First-principles data

BaSr2Cd6N6 (P-31m)
functional: HSE06
remark: doubtful: it includes the strain energy of another functional's geometry
energy of mixing ΔE_mix (reference states: SrCd2N2 and BaCd2N2, both in space group P-3m1): 8.031 meV per atom